Computed values

PBE+D4 run on rhombohedral CuZnO₂ [R3̄m], at a pressure of 12 GPa (remark: doubtful: it includes the strain energy of another functional's geometry) finished: enthalpy relative to the Cm phase = -99.41 meV per atom